First-principles data

chalcopyrite InGaP2 in I-42d by PET-OMat-S (machine-learned potential) => energy of formation -0.3 eV/atom
MgHfO3 in R3c by PW91 (remark: doubtful: it includes the strain energy of another functional's geometry) => energy of formation -3.2 eV/atom
Lu3ScAu4Sn4 in P-43m by DFT-PBE => energy of formation -0.8 eV/atom
ordered Sb2Se2.5S0.5, sheet by PBE+D3 => energy of formation -0.2 eV/atom
Ir4Pt in I4/m by PET-MAD-S 1.6 (machine-learned potential) => energy of formation 0.0 eV/atom
Ge3C in P-6m2 by DFT-PBE => energy of formation 0.6 eV/atom
TiOBr in Pmmn, sheet, 1 layer by r²SCAN+rVV10 => energy of formation -2.5 eV/atom
FeB-type TiSi in Pnma by DFT-PBE (remark: doubtful: it includes the strain energy of another functional's geometry) => energy of formation -0.8 eV/atom; vs experimental value: formation enthalpy -39.2 kcal/mol (orthorhombic)
ordered Hf0.5Ti0.5Si in P2_1/m by DFT-PBE (remark: doubtful: it includes the strain energy of another functional's geometry) => energy of formation -0.8 eV/atom
ordered Ga0.5Al0.5P in P3m1 by MACE-MPA-0 (machine-learned potential) => energy of formation -0.5 eV/atom
PdNi3Ge2Si2 in Pm by DFT (r2SCAN) => energy of formation -0.4 eV/atom
Rb2CO3 in P6_3/mcm by MS2 (remark: doubtful: it includes the strain energy of another functional's geometry) => energy of formation -1.7 eV/atom; vs experimental value: Rb2CO3 (P21/c): formation enthalpy -273.22 kcal/mol, or -1.9747 eV/atom (298 K)
GaSc2AlN4 in Pm by DFT-PBE => energy of formation -1.2 eV/atom
Ta2NbSi6 in C222 by DFT (LDA) (remark: doubtful: it includes the strain energy of another functional's geometry) => energy of formation -0.6 eV/atom
ordered Zr0.25Ti0.75GeSi in C222 by AM05 (remark: doubtful: it includes the strain energy of another functional's geometry) => energy of formation -0.6 eV/atom
Fe2GeSi in P21 by DFT-PBE => energy of formation -0.3 eV/atom
LiNbO3-type GaFeO3 in R3c by DFT-PBEsol (remark: not the ground state; doubtful) => energy of formation -1.5 eV/atom
Sn3Ge3N8 in P-6 by SevenNet-l3i5 (machine-learned potential) => energy of formation 0.1 eV/atom
RuPd4AlI2 in I4/mmm, sheet, layer number N = 1 by rev-vdW-DF2 (remark: doubtful: it includes the strain energy of another functional's geometry) => energy of formation -0.3 eV/atom
YBiSSe2 in R3m by PET-OMat-S+D3(BJ) (machine-learned potential) => energy of formation -1.2 eV/atom
Si5C3 in P-43m by DFT-PBEsol => energy of formation 0.2 eV/atom
BiSb3Se3Te3 in Pm, sheet, layer number N = 1 by DFT (LDA) (remark: doubtful: it includes the strain energy of another functional's geometry) => energy of formation -0.2 eV/atom
TiS2 in P-3m1, sheet, 1 layer by PET-OMat-S (machine-learned potential) (remark: doubtful: it includes the strain energy of another functional's geometry) => energy of formation -1.3 eV/atom
ordered Sn0.5Si0.5 in Pmma by PW91 (remark: doubtful: it includes the strain energy of another functional's geometry) => energy of formation 0.2 eV/atom
ordered Sn0.5Ge0.5Sb2Te4 in Cm by PET-MAD-S 1.6+D3(BJ) (machine-learned potential) => energy of formation -0.2 eV/atom
ordered RbAl0.75Ga0.25O2 in P-4m2 by DFT-PBEsol => energy of formation -2.4 eV/atom
ZrSiO4 in I4_1/amd by LAK (remark: doubtful: it includes the strain energy of another functional's geometry) => energy of formation -3.5 eV/atom; vs experimental value: formation enthalpy -2023.8 kJ/mol (zircon, 298 K)
MgZn2O3 in Cm by DFT-PBEsol => energy of formation -1.9 eV/atom
Ag12Sn3Sb in Pmm2 by DFT-PBEsol => energy of formation 0.0 eV/atom
Sb2Se3 in Pnma by PET-MAD-S 1.6+D3(BJ) (machine-learned potential) => energy of formation -0.3 eV/atom; vs experimental value: formation enthalpy -128.7 kJ/mol (298.15 K, weighted average of two determinations, calorimetry)
CoAs in Pnma by r²SCAN+rVV10 (remark: doubtful: it includes the strain energy of another functional's geometry) => energy of formation -0.2 eV/atom; vs experimental value: formation enthalpy -56.9 kJ/mol
VF4 in P2_1/c, sheet, layer number N = 1 by r²SCAN+D3(BJ) => energy of formation -3.0 eV/atom